DFT results

Zr-Ta-Mn compound Zr2TaMn3 in P4/mmm, no. 123, ε = +1.6% along [001], all other strain components zero by DFT-PBEsol (remark: doubtful) => net magnetization 0.0 μB per atom
Mn2Au3 in I4/mmm by vdW-DF-cx => net magnetization 1.6 μB per atom